{"formula": "Sc6IrAg5", "sg": "No. 71", "case": "platinum at the silver position (site 1 of 3), sublattice concentration 1/10", "xc": "SG4", "DOS near EF (about ±0.4 eV) [states/eV per atom]": 0.776}
{"formula": "ScHfPd4Ga2", "sg": "No. 187", "case": "neutral gallium vacancy, 32-site supercell", "xc": "LDA", "DOS near EF (about ±0.4 eV) [states/eV per atom]": 0.543}
{"formula": "NbCo2Cu", "sg": "No. 225", "case": "silver at the copper position, sublattice concentration 1/8", "xc": "vdW-DF-cx", "DOS near EF (about ±0.4 eV) [states/eV per atom]": 0.623}
{"formula": "Sc6BSe5", "sg": "No. 12", "xc": "HLE17", "DOS near EF (about ±0.4 eV) [states/eV per atom]": 0.530}